HSE06 on r²SCAN geometries gives a Zn atom (bonded to 4 O; 3.38 Å from the defect) at interstitial H (charge -1; as a hydroxyl; nearest metals In at 2.5 Å, In at 2.5 Å, In at 2.6 Å, Zn at 2.9 Å and Ga at 3.1 Å) in InGaZnO4 in the amorphous state (remark: such values missed their lab check; a learned potential made the glass; metals trap two of the electrons, and in HSE06 such forms are almost never as stable as charge +1; includes a lasting rearrangement of the glass) a ⁶⁷Zn quadrupole coupling C_Q (eQV_zz/h) of 16.0 MHz.